| Compound | Case | Method | Remark | Transition level above valence band of 3C-SiC (0/-1) [eV] |
|---|---|---|---|---|
| C_2O≡Si• near the interface of SiO2 on 3C-SiC(001) | 0.7 Å into the 3C-SiC from interface 1 | HISS | one site in one model; one charge is only metastable; the same calculation in HSE06 failed its lab check | 3.37 |